1. Sn2PtSe6 (R-3), sheet, 2 layers: LDA hole conductivity effective mass (directional harmonic mean) 1.224 m₀
2. monoclinic La3 N1 O1 S2 (C2/m, #12): PBEsol (remark: doubtful) hole conductivity effective mass (directional harmonic mean) 2.739 m₀
3. tetragonal Bi1 In1 Pd2 Zr2 (I-42d, #122): HSE06 hole conductivity effective mass (directional harmonic mean) 0.515 m₀
4. monoclinic S1 Se2 Zn3 (Cc, #9): GLLB-SC hole conductivity effective mass (directional harmonic mean) 0.315 m₀
5. tetragonal Mg7 Pb1 S4 Se2 Te2 (I4mm, #107): PBEsol hole conductivity effective mass (directional harmonic mean) 0.177 m₀, mixing enthalpy with respect to P4mm Pb4S2SeTe and P4mm Mg4S2SeTe 40.45 meV per atom
6. monoclinic S9 Se1 Sn4 Ti1 (Cm, #8): r²SCAN+D3(BJ) hole conductivity effective mass (directional harmonic mean) 0.932 m₀
7. monoclinic Se4 Sn1 Zr1 (P21/m, #11), freestanding sheet, 2L: TASK hole conductivity effective mass (directional harmonic mean) 0.333 m₀
8. monoclinic Mg4 Se3 Sn1 Te2 (Cm, #8): PBEsol (remark: doubtful) hole conductivity effective mass (directional harmonic mean) 0.920 m₀
9. trigonal Ga2 Mg2 S5 (P-3m1, #164), freestanding sheet, layer count 1: r²SCAN+D3(BJ) hole conductivity effective mass (directional harmonic mean) 0.601 m₀
10. tetragonal Ag2 Be1 Se4 Si1 (I-4, #82): PBEsol hole conductivity effective mass (directional harmonic mean) 0.336 m₀, G_Hill 20.05 GPa, Young's modulus E in the Hill approximation 54.61 GPa, c11 91.03 GPa, c12 58.50 GPa, c13 55.68 GPa
11. monoclinic Lu1 Mg3 N3 O3 Sc2 (C2/m, #12): HLE16 hole conductivity effective mass (directional harmonic mean) 0.374 m₀
12. monoclinic Bi4 O1 S1 Te4 (P2/m, #10): SCAN+rVV10 hole conductivity effective mass (directional harmonic mean) 0.124 m₀
13. monoclinic Mg4 S1 Se6 Te1 Zn4 (Cm, #8): PBEsol hole conductivity effective mass (directional harmonic mean) 0.344 m₀, mixing enthalpy with respect to R3m Mg2Zn2SSe3 and R3m Mg2Zn2TeSe3 -1.328 meV per atom
14. monoclinic Ir2 K2 Se3 Te1 (Cm, #8): PBEsol (remark: doubtful) hole conductivity effective mass (directional harmonic mean) 0.848 m₀
15. monoclinic Mo2 S3 Te3 W1 (Cm, #8): r²SCAN+rVV10 hole conductivity effective mass (directional harmonic mean) 0.932 m₀
16. orthorhombic Ac1 Cs2 Te4 Y1 (Imm2, #44): r2SCAN hole conductivity effective mass (directional harmonic mean) 0.619 m₀, mixing enthalpy with respect to P63/mmc CsAcTe2 and P63/mmc CsYTe2 15.49 meV per atom
17. triclinic Bi1 Br1 I2 (P1, #1): r2SCAN hole conductivity effective mass (directional harmonic mean) 1.105 m₀
18. monoclinic Al2 Ga1 In1 Se6 (Cm, #8): SCAN (remark: doubtful) hole conductivity effective mass (directional harmonic mean) 0.754 m₀
19. rhombohedral Se3 Te2 Zn5 (R3m, #160): BLYP hole conductivity effective mass (directional harmonic mean) 0.211 m₀
20. monoclinic Ga4 Mg1 Se6 Te2 Zn1 (C2, #5): SCAN hole conductivity effective mass (directional harmonic mean) 0.362 m₀
21. ScGaAlP3 (C222): r2SCAN (remark: doubtful) hole conductivity effective mass (directional harmonic mean) 0.729 m₀
22. Ba2H2Br3Cl (Pm): r2SCAN (remark: doubtful) hole conductivity effective mass (directional harmonic mean) 1.145 m₀
23. hexagonal SrNiO3 (P63/mmc): r2SCAN hole conductivity effective mass (directional harmonic mean) 3.632 m₀
24. trigonal Pb1 Se2 Sn2 Te1 (P3m1, #156): rev-vdW-DF2 hole conductivity effective mass (directional harmonic mean) 0.342 m₀